Simulation summary

r2SCAN+SOC run on Sr3Mg2Au3Sn [Amm2] (remark: doubtful: it includes the strain energy of another functional's geometry) finished: ΔEf = -0.7 eV per atom